At the MACE-MPA-0 (machine-learned potential) level, Ge<sub>4</sub>C in R3m, rhombohedral shows a modulus of rigidity (Hill average) of 30.01 GPa, an E<sub>Hill</sub> of 80.57 GPa, an elastic stiffness constant C<sub>11</sub> of 121.8 GPa, an elastic stiffness constant C<sub>12</sub> of 65.10 GPa, an elastic stiffness constant C<sub>13</sub> of 58.70 GPa and an elastic stiffness constant C<sub>33</sub> of 163.0 GPa.
At the SevenNet-0 (machine-learned potential) level, Ag<sub>3</sub>Al<sub>2</sub>GaSe<sub>6</sub> in C2, monoclinic shows a modulus of rigidity (Hill average) of 14.35 GPa, an E<sub>Hill</sub> of 39.14 GPa, a frequency of the highest optical mode at Γ in the computed cell of 335.4 cm^-1, an alloy formation enthalpy from the P-4m2 parent compounds AgAlSe<sub>2</sub> and AgGaSe<sub>2</sub> of 1.513 meV per atom, a ν (Hill average) of 0.364 and a polycrystalline longitudinal sound velocity of 3.662 km/s.
According to SevenNet-l3i5 (machine-learned potential), VWTi<sub>2</sub>Si<sub>4</sub> in Pmm2, orthorhombic has a modulus of rigidity (Hill average) of 61.24 GPa, an E<sub>Hill</sub> of 163.9 GPa, a ν (Hill average) of 0.338, a polycrystalline longitudinal sound velocity of 6.298 km/s, a transverse acoustic velocity v<sub>T</sub> in polycrystalline form of 3.114 km/s and a Θ<sub>D</sub> (elastic) of 426.3 K.
At the PET-MAD-S 1.6+D3(BJ) (machine-learned potential) level, SrMoSe<sub>4</sub> in I4<sub>1</sub>/a, tetragonal shows a modulus of rigidity (Hill average) of 12.43 GPa, an E<sub>Hill</sub> of 33.46 GPa, an elastic stiffness constant C<sub>11</sub> of 55.82 GPa, an elastic stiffness constant C<sub>12</sub> of 28.17 GPa, an elastic stiffness constant C<sub>13</sub> of 27.13 GPa and an elastic stiffness constant C<sub>33</sub> of 48.80 GPa.
At the PET-OMAD-S (machine-learned potential) level, Ta<sub>3</sub>Ga<sub>2</sub>B<sub>2</sub> in Immm, orthorhombic shows a modulus of rigidity (Hill average) of 105.7 GPa, an E<sub>Hill</sub> of 271.5 GPa, a frequency of the highest optical mode at Γ in the computed cell of 831.4 cm^-1, a ν (Hill average) of 0.284, a polycrystalline longitudinal sound velocity of 5.221 km/s and a transverse acoustic velocity v<sub>T</sub> in polycrystalline form of 2.868 km/s.
According to PET-OMAD-S+D3(BJ) (machine-learned potential), HfTeH<sub>2</sub> in R-3m, rhombohedral has a modulus of rigidity (Hill average) of 22.95 GPa, an E<sub>Hill</sub> of 59.76 GPa, an elastic stiffness constant C<sub>11</sub> of 162.1 GPa, an elastic stiffness constant C<sub>12</sub> of 52.58 GPa, an elastic stiffness constant C<sub>13</sub> of 22.45 GPa and an elastic stiffness constant C<sub>33</sub> of 42.01 GPa.
At the SevenNet-l3i5+D3(BJ) (machine-learned potential) level, BeZnI<sub>4</sub> in I222, orthorhombic shows a modulus of rigidity (Hill average) of 5.30 GPa, an E<sub>Hill</sub> of 13.38 GPa and a ν (Hill average) of 0.263.
At the MACE-MPA-0 (machine-learned potential) level, Co<sub>2</sub>RhNi<sub>3</sub>Zn<sub>6</sub> in Immm, orthorhombic shows a modulus of rigidity (Hill average) of 50.36 GPa, an E<sub>Hill</sub> of 135.7 GPa, a frequency of the highest optical mode at Γ in the computed cell of 245.9 cm^-1, an alloy formation enthalpy from the Fm-3m parent compounds RhNiZn<sub>2</sub> and CoNiZn<sub>2</sub> of 3.488 meV per atom, a ν (Hill average) of 0.347 and a polycrystalline longitudinal sound velocity of 4.956 km/s.
According to PET-MAD-S 1.6 (machine-learned potential), Y<sub>2</sub>TeS in P6<sub>3</sub>/mmc, hexagonal has a modulus of rigidity (Hill average) of 42.88 GPa, an E<sub>Hill</sub> of 107.0 GPa, an elastic stiffness constant C<sub>11</sub> of 113.5 GPa, an elastic stiffness constant C<sub>12</sub> of 43.01 GPa, an elastic stiffness constant C<sub>13</sub> of 51.30 GPa and an elastic stiffness constant C<sub>33</sub> of 119.6 GPa.
At the DFT (PBEsol) level, In<sub>4</sub>N<sub>2</sub>PSb in P3m1, trigonal shows a modulus of rigidity (Hill average) of 22.50 GPa, an E<sub>Hill</sub> of 61.06 GPa, an elastic stiffness constant C<sub>11</sub> of 105.0 GPa, an elastic stiffness constant C<sub>12</sub> of 48.99 GPa, an elastic stiffness constant C<sub>13</sub> of 51.66 GPa and an elastic stiffness constant C<sub>33</sub> of 128.2 GPa.
At the PET-OMat-S (machine-learned potential) level, Ti<sub>2</sub>GeSi in Amm2, orthorhombic shows a modulus of rigidity (Hill average) of 36.31 GPa, an E<sub>Hill</sub> of 97.02 GPa, a frequency of the highest optical mode at Γ in the computed cell of 382.3 cm^-1, a ν (Hill average) of 0.336, a polycrystalline longitudinal sound velocity of 5.629 km/s and a transverse acoustic velocity v<sub>T</sub> in polycrystalline form of 2.798 km/s.
According to EAM (force field), Ta<sub>4</sub>CuAg<sub>2</sub> in Cmmm, orthorhombic has a modulus of rigidity (Hill average) of 39.78 GPa, an E<sub>Hill</sub> of 109.8 GPa, a ν (Hill average) of 0.380, a polycrystalline longitudinal sound velocity of 3.880 km/s, a transverse acoustic velocity v<sub>T</sub> in polycrystalline form of 1.708 km/s and a Θ<sub>D</sub> (elastic) of 221.3 K.
At the EAM (force field) level, AgCu<sub>3</sub>Pt<sub>2</sub> in P3m1, trigonal shows a modulus of rigidity (Hill average) of 45.49 GPa, an E<sub>Hill</sub> of 123.5 GPa, an elastic stiffness constant C<sub>11</sub> of 241.2 GPa, an elastic stiffness constant C<sub>12</sub> of 129.2 GPa, an elastic stiffness constant C<sub>13</sub> of 89.70 GPa and an elastic stiffness constant C<sub>33</sub> of 214.2 GPa.
According to PET-OMAD-S (machine-learned potential), Au<sub>3</sub>InSnBi in R3, rhombohedral has a modulus of rigidity (Hill average) of 9.66 GPa, an E<sub>Hill</sub> of 27.92 GPa, an elastic stiffness constant C<sub>11</sub> of 92.74 GPa, an elastic stiffness constant C<sub>12</sub> of 77.44 GPa, an elastic stiffness constant C<sub>13</sub> of 76.21 GPa and an elastic stiffness constant C<sub>33</sub> of 117.6 GPa.
At the PET-MAD-S 1.6+D3(BJ) (machine-learned potential) level, CaAlBiO in P6<sub>3</sub>mc, hexagonal shows a modulus of rigidity (Hill average) of 33.37 GPa, an E<sub>Hill</sub> of 83.61 GPa, an elastic stiffness constant C<sub>11</sub> of 111.3 GPa, an elastic stiffness constant C<sub>12</sub> of 40.01 GPa, an elastic stiffness constant C<sub>13</sub> of 30.05 GPa and an elastic stiffness constant C<sub>33</sub> of 89.30 GPa.
According to Stillinger-Weber (force field), Zn4SSeTe2 in I-42m has a modulus of rigidity (Hill average) of 32.87 GPa, an E<sub>Hill</sub> of 87.00 GPa, an elastic stiffness constant C<sub>11</sub> of 121.9 GPa, an elastic stiffness constant C<sub>12</sub> of 73.30 GPa, an elastic stiffness constant C<sub>13</sub> of 62.66 GPa and an elastic stiffness constant C<sub>33</sub> of 103.7 GPa.
According to PET-OMAD-S (machine-learned potential), TaMoPt2 in Cmmm has a modulus of rigidity (Hill average) of 146.3 GPa, an E<sub>Hill</sub> of 373.6 GPa, a ν (Hill average) of 0.277, a polycrystalline longitudinal sound velocity of 5.121 km/s, a transverse acoustic velocity v<sub>T</sub> in polycrystalline form of 2.844 km/s and a Θ<sub>D</sub> (elastic) of 379.8 K.
According to PET-MAD-S 1.6 (machine-learned potential), Zr<sub>2</sub>N<sub>2</sub>O in I4/mmm, tetragonal has a modulus of rigidity (Hill average) of 38.74 GPa, an E<sub>Hill</sub> of 106.5 GPa, an elastic stiffness constant C<sub>11</sub> of 171.1 GPa, an elastic stiffness constant C<sub>12</sub> of 122.0 GPa, an elastic stiffness constant C<sub>13</sub> of 111.6 GPa and an elastic stiffness constant C<sub>33</sub> of 264.4 GPa.
According to DFT (PBEsol), Fr5CuO2S in P4/mmm has a modulus of rigidity (Hill average) of 6.92 GPa, an E<sub>Hill</sub> of 18.78 GPa, an elastic stiffness constant C<sub>11</sub> of 36.61 GPa, an elastic stiffness constant C<sub>12</sub> of 9.50 GPa and an elastic stiffness constant C<sub>13</sub> of 15.99 GPa.
At the SevenNet-0 (machine-learned potential) level, NaTiFeBiO<sub>6</sub> in R3, rhombohedral shows a modulus of rigidity (Hill average) of 39.82 GPa, an E<sub>Hill</sub> of 104.3 GPa, an elastic stiffness constant C<sub>11</sub> of 171.9 GPa, an elastic stiffness constant C<sub>12</sub> of 81.72 GPa, an elastic stiffness constant C<sub>13</sub> of 48.23 GPa and an elastic stiffness constant C<sub>33</sub> of 136.2 GPa.
At the PET-OMat-S (machine-learned potential) level, PbGe<sub>7</sub> in R3, rhombohedral shows a modulus of rigidity (Hill average) of 29.48 GPa, an E<sub>Hill</sub> of 72.68 GPa, an elastic stiffness constant C<sub>11</sub> of 83.77 GPa, an elastic stiffness constant C<sub>12</sub> of 28.35 GPa, an elastic stiffness constant C<sub>13</sub> of 23.10 GPa and an elastic stiffness constant C<sub>33</sub> of 91.31 GPa.
According to SevenNet-l3i5 (machine-learned potential), NbRuIrCo in Pmmm, orthorhombic has a modulus of rigidity (Hill average) of 65.66 GPa, an E<sub>Hill</sub> of 181.8 GPa, a ν (Hill average) of 0.385, a polycrystalline longitudinal sound velocity of 5.206 km/s, a transverse acoustic velocity v<sub>T</sub> in polycrystalline form of 2.253 km/s and a Θ<sub>D</sub> (elastic) of 312.3 K.
At the MACE-MPA-0 (machine-learned potential) level, Ba<sub>2</sub>HgCu in R3m, rhombohedral shows a modulus of rigidity (Hill average) of 4.77 GPa, an E<sub>Hill</sub> of 12.35 GPa, an elastic stiffness constant C<sub>11</sub> of 21.88 GPa, an elastic stiffness constant C<sub>12</sub> of 9.68 GPa, an elastic stiffness constant C<sub>13</sub> of 4.57 GPa and an elastic stiffness constant C<sub>33</sub> of 13.10 GPa.
At the SevenNet-l3i5 (machine-learned potential) level, Ba<sub>2</sub>IrZnN in P4/mmm, tetragonal shows a modulus of rigidity (Hill average) of 29.09 GPa, an E<sub>Hill</sub> of 75.09 GPa, an elastic stiffness constant C<sub>11</sub> of 76.41 GPa, an elastic stiffness constant C<sub>12</sub> of 7.79 GPa, an elastic stiffness constant C<sub>13</sub> of 48.20 GPa and an elastic stiffness constant C<sub>33</sub> of 336.1 GPa.